Computed values

crystal; space group; expt.; method; r2SCAN-calculated ε_inf
monoclinic (C₄H₈S₂)(Br₂); #12; -; r²SCAN; 4.21
cubic barium bismuth scandium oxide (Ba₂BiScO₆); #225; -; r²SCAN; 4.62
rhombohedral AlRh(BO₃)₂; #148; -; r²SCAN; 4.33
monoclinic Na₃Au₂O₄F; #12; -; r²SCAN; 3.87
tetragonal tungsten oxide (WO₃); #140; WO3 (P21/c): electronic permittivity 5 (300 K); r²SCAN; 7.97
monoclinic sodium bismuth magnesium oxide (Na₃BiMg₂O₆); #12; -; r²SCAN; 3.38
hexagonal actinium fluoride (AcF₃); #194; -; r²SCAN; 2.62
YBiF6; P-6; -; r²SCAN; 2.73
rhombohedral NaSbSe₂; #166; -; r²SCAN; 10.63
Zn2PN3; Cmc21; -; r²SCAN; 5.03
tetragonal lithium lutetium aluminum oxide (Li₂LuAlO₄); #121; -; r²SCAN; 3.38
monoclinic Li₃Al₂H₈(BH₄); #5; -; r²SCAN; 2.58
tetragonal Ca₇Se₆Cl₂; #123; -; r²SCAN; 4.47
monoclinic potassium copper selenide (KCu₃Se₂); #12; -; r²SCAN; 8.30
Pb2ZnWO6; R3; -; r²SCAN; 5.92
rhombohedral calcium tin oxide (CaSnO₃); #148; -; r²SCAN; 3.58